Ti5MoSi4 (P4/m) by SCAN (remark: doubtful: it includes the strain energy of another functional's geometry) → enthalpy of formation -0.77 eV per atom